DFT results

formula  symmetry  method  remark  top zone-centre optical mode [cm⁻¹]
MoNb  C2/m  PBEsol  without LO-TO splitting  254
MoHf₃C₄  I4/mmm  PBEsol  without LO-TO splitting  655
Al₂SnCo  Cmcm  HSE06  without LO-TO splitting  340
AlGaPSb  P-4m2  PET-OMAD-S (machine-learned potential)  without LO-TO splitting  388